Simulation summary

Compound & Method & Remark & Result \\
\hline
isolated W adatom on Cu(111) & RPBE & the same calculation in r2SCAN+rVV10 missed its lab check on barriers & hopping diffusion barrier in the easiest direction 0.013 eV \\
lone tungsten adatom on W(211) & RPBE & the same calculation in r2SCAN+rVV10 missed its lab check on barriers & hopping diffusion barrier in the easiest direction 0.807 eV; hopping diffusion barrier in the second easiest direction 2.860 eV; barrier for exchange with a surface atom 1.772 eV \\
a single S adatom on Ru(0001) & r2SCAN+rVV10 & this method missed its lab check on barriers; the program warned about an electronic state & hopping diffusion barrier in the easiest direction 0.508 eV \\